{"formula": "La3MnSb5", "sg": "P6_3/mcm", "xc": "PBEsol+DMFT", "largest local d moment surviving at long times in the paramagnet [Bohr magnetons]": 3.280, "maximum instantaneous local moment of a d shell [Bohr magnetons]": 3.475}
{"formula": "IrCo2NiAl4", "sg": "R-3m", "xc": "PBEsol+DMFT", "largest local d moment surviving at long times in the paramagnet [Bohr magnetons]": 0.362, "maximum instantaneous local moment of a d shell [Bohr magnetons]": 1.357, "effective mass enhancement": 1.529}